Simulation summary

| Compound | Space group | System | Method | Remark | Formation energy with Fermi level in mid gap [eV] |
|---|---|---|---|---|---|
| magnesium mercury zinc sulfide Mg2HgZnS4 | I-42m | substitutional Li impurity at the Hg site, at the chemical potential limit most favorable to the defect | r2SCAN with HSE06 band edges | further charges may be stable | 0.35 |